Computed values

Formula & Space group & Theory & Volume [Å³ per atom] \\
\hline
InTi$_{3}$N & R$\bar{3}$m & DFT (r2SCAN) & 14.7 \\